First-principles data

* non-crystalline InGaZnO4, O atom (bonded to 1 In and 3 Zn; 2.76 Å from the defect) at interstitial H (charge +1; as a hydroxyl; nearest metals Zn at 2.4 Å, Zn at 2.5 Å, Zn at 2.6 Å, In at 2.7 Å and Zn at 2.9 Å): LAK on r²SCAN geometries (remark: such values missed their lab check; a learned potential made the glass; includes a lasting rearrangement of the glass) quadrupole coupling C_Q of ¹⁷O 2.17 MHz